TaNi2P2, (11-20) film, about 15 Å thick (on the ordered crystal's own axes); SCAN+rVV10; calculated band-gap energy 0.0 eV
trigonal RhSrO₆I (P312), neutral interstitial Cu atom, 27-atom supercell, referenced to the pure elements; r2SCAN; defect formation energy 2.5 eV
tetragonal BiCa₄Te₂I (I4/mmm), Si incorporated on the Bi sublattice, 1/4 substitution; r2SCAN; cell length a 6.389 Å; cell parameter along the c axis 13.00 Å; average bond length at the dopant site (6 nearest neighbors) 3.054 Å; relative variation of the volume per atom -1.214 %
trigonal Ta-Mo compound Ta₅Mo (P-3m1), (10-10)-oriented surface, thickness t = 4.0 Å; HSE06; calculated band-gap energy 0.0 eV